Computed values

Q: What does r2SCAN+rVV10 give for HfCp(NMe2)3 adsorbed on hydroxylated monoclinic HfO2(001), with 7.6 bridging OH per nm² (intact molecule, surface coverage 0.95 nm^-2) (remark: partly dissociated, with a bond stretched by over 18%; at best metastable, as a reacted form is lower in r2SCAN+rVV10)?
A: The minimum C-Hf distance between adsorbate C and surface Hf is 2.79 Å, the minimum Hf-O distance between adsorbate Hf and surface O is 2.20 Å, the minimum N-Hf distance between adsorbate N and surface Hf is 2.34 Å, the largest Δd(Hf-C) on adsorption is 1.460 Å, the largest Δd(Hf-N) on adsorption is 0.202 Å and the largest Δd(C-N) on adsorption is 0.033 Å.